{"compound": "RhH(CO)₄···NH₂ pre-reaction complex for gas-phase abstraction leading to Rh(CO)₄ + NH₃", "system": "total electron spin 1/2", "method": "ωB97X-D3(BJ)", "d(Rh–H) for the bond broken by the reaction [Å]": 1.58, "Mayer bond index of the Rh-H bond that the reaction cleaves": 0.78, "N–H distance (bond formed in the reaction) [Å]": 4.47, "N-H Mayer bond order (bond formed by the reaction)": 0.00}
{"compound": "RhH(CO)₄ + Ga(CH₃)₃ → Rh(CH₃)(CO)₄ + GaH(CH₃)₂ ligand-exchange transition state in the gas phase", "system": "S = 0 pathway", "method": "ωB97X-D3(BJ)", "length of the breaking Rh–H bond [Å]": 2.71, "MBO of the breaking Rh–H bond": 0.12, "length of the breaking Ga–C bond [Å]": 2.15, "MBO of the breaking Ga–C bond": 0.66, "r(Rh–C) for the bond being formed [Å]": 2.73, "forming-bond Rh-C Mayer BO": 0.31}